{"compound": "gallium vacancy near the interface of SiO2 with the (1-100) surface of GaN", "system": "3.4 Å into the GaN from interface 2, at a site bonded to 4 N", "method": "HSE06 hybrid DFT", "remark": "one site in one model; a metastable level; the defect moves or rebonds away from this site; a broken-symmetry spin state; this method missed its lab check", "(+2/+1) charge transition level above the VBM of GaN [eV]": 1.10, "(+2/+1) charge transition level below the CBM of GaN [eV]": 2.11, "trap energy ET − EV for the +2/+1 transition, with respect to the a-SiO2 valence band [eV]": 2.37, "E_CBM(a-SiO2) − ε(+2/+1) [eV]": 5.10}
{"compound": "near-interface O interstitial at Al2O3 on GaN(0001)", "system": "0.1 Å into the amorphous Al2O3 from interface 2, the N face, (000-1), of GaN against Al2O3, bonded to 3 Al at charge 0, bonded to 3 Al at charge -2", "method": "TASK", "remark": "one site in one model; includes a wider rearrangement of the stack; the defect moves or rebonds away from this site; not converged with the cell's size; its depth differs with its charge; the same calculation in HSE06 missed its lab check", "(0/-2) charge transition level above the VBM of GaN [eV]": 0.79}
{"compound": "interstitial H near the interface of Si3N4 on GaN(1-100)", "system": "0.8 Å into the amorphous Si3N4 from interface 2, bonded to 1 N at charge +1, bonded to 1 Ga + 1 Si at charge -1", "method": "HSE06 hybrid DFT", "remark": "one site in one model; one charge is only metastable; this method missed its lab check", "(+1/0) charge transition level above the VBM of GaN [eV]": 5.13, "(+1/0) charge transition level below the CBM of GaN [eV]": -1.92, "trap energy ET − EV for the +1/0 transition, with respect to the a-Si3N4 valence band [eV]": 4.12, "E_CBM(a-Si3N4) − ε(+1/0) [eV]": 0.32, "(+1/-1) charge transition level above the VBM of GaN [eV]": 3.42, "(+1/-1) charge transition level below the CBM of GaN [eV]": -0.21}
{"compound": "Ga vacancy near the pseudomorphic Al0.25Ga0.75N/GaN(0001) interface", "system": "6.1 Å into the Al0.25Ga0.75N from interface 2, the N face, (000-1), of GaN against Al0.25Ga0.75N, at a site bonded to 4 N", "method": "r2SCAN meta-GGA", "remark": "one site in one model; one charge is only metastable; the defect moves or rebonds away from this site; includes a wider rearrangement of the stack; a broken-symmetry spin state; the same calculation in HSE06 missed its lab check", "(+2/+1) charge transition level above the VBM of GaN [eV]": -0.41}
{"compound": "V_O defect in the interface region of Al2SiO5 on GaN(0001)", "system": "5.0 Å into the amorphous Al2SiO5 from interface 1, the Ga face, (0001), of GaN against Al2SiO5, at a site bonded to 2 Al + 1 Si", "method": "HISS", "remark": "one site in one model; not converged with the cell's size; a lower structure may be missing; the same calculation in HSE06 missed its lab check", "(+2/0) charge transition level above the VBM of GaN [eV]": 3.18}